Computed values

SnCoTi4 (P4/mcc), cadmium atom occupying a tin lattice site, 1 out of 4 | PBEsol | substitutional energy 0.92 eV